Simulation summary

We ran DD-RSH-CAM on Re on Si's site in 3C-SiC (F-43m) and found that its nearest-neighbor Re-C distance (charge state +2) is 1.93 Å, its off-center distance of the Re dopant, charge state +2 is 0.01 Å, its nearest-neighbor Re-C distance (charge state 0) is 1.97 Å and its off-center distance of the Re dopant, charge state 0 is 0.07 Å.